DFT results

* Ce2LiHO3 (No. 71): r2SCAN saturation magnetisation μ_0M_s 0.28 T
* AuCa3Sr (No. 221): r2SCAN saturation magnetisation μ_0M_s 0.002 T, spin polarization of the density of states at the Fermi level 5 %
* NbTaY2Si2 (No. 115): r2SCAN saturation magnetisation μ_0M_s 0.12 T, spin polarization of the density of states at the Fermi level 27 %
* Co6Hf5Sc (No. 71): r2SCAN saturation magnetisation μ_0M_s 0.31 T, spin polarization of the density of states at the Fermi level 64 %
* Fe8NbMg3 (No. 160): r2SCAN saturation magnetisation μ_0M_s 1.20 T, spin polarization of the density of states at the Fermi level -31 %
* Y5Ni2Sn (I4/mcm): r2SCAN saturation magnetisation μ_0M_s 0.019 T, spin polarization of the density of states at the Fermi level -12 %
* Co2Ir (P6/mmm): r2SCAN saturation magnetisation μ_0M_s 1.49 T, spin polarization of the density of states at the Fermi level -24 %
* NpAg3Br6Cl2 (No. 12): r2SCAN+rVV10 saturation magnetisation μ_0M_s 0.092 T, spin polarization of the density of states at the Fermi level 21 %
* Al2Ni9Zr (No. 123): r2SCAN saturation magnetisation μ_0M_s 0.13 T, spin polarization of the density of states at the Fermi level -72 %
* Cu2VZrGe4 (No. 99): r2SCAN saturation magnetisation μ_0M_s 0.008 T, spin polarization of the density of states at the Fermi level -9 %
* TiCeNa2Cl8 (No. 10): r2SCAN+U+rVV10 saturation magnetisation μ_0M_s 0.075 T
* La6AsO12 (No. 148): r2SCAN saturation magnetisation μ_0M_s 0.039 T, spin polarization of the density of states at the Fermi level -98 %
* IrNi2La8 (No. 12): r2SCAN saturation magnetisation μ_0M_s 0.030 T, spin polarization of the density of states at the Fermi level 5 %
* V5CrMn4 (P4/mmm): r2SCAN saturation magnetisation μ_0M_s 0.11 T, spin polarization of the density of states at the Fermi level -22 %
* Zn2PdSc8 (No. 12): r2SCAN saturation magnetisation μ_0M_s 0.064 T, spin polarization of the density of states at the Fermi level -3 %
* BeEuH4 (No. 62): r2SCAN saturation magnetisation μ_0M_s 1.39 T
* Ti4CaS8 (No. 12): r2SCAN saturation magnetisation μ_0M_s 0.004 T, spin polarization of the density of states at the Fermi level -1 %
* RbNpTiO5 (C2/c): r2SCAN+U saturation magnetisation μ_0M_s 0.17 T
* TiW (P4/nmm): r2SCAN saturation magnetisation μ_0M_s 0.26 T, spin polarization of the density of states at the Fermi level 33 %
* UFeCl6 (No. 12): r2SCAN+U+rVV10 saturation magnetisation μ_0M_s 0.11 T
* Au4Rh3La2 (No. 69): r2SCAN saturation magnetisation μ_0M_s 0.089 T, spin polarization of the density of states at the Fermi level -37 %
* PuCe2Rb3Se6 (No. 12): r2SCAN+rVV10 saturation magnetisation μ_0M_s 0.21 T
* AmLi4Sb2 (No. 166): r2SCAN saturation magnetisation μ_0M_s 0.52 T, spin polarization of the density of states at the Fermi level 100 %
* CrMnCoO4 (No. 91): r2SCAN+U saturation magnetisation μ_0M_s 0.63 T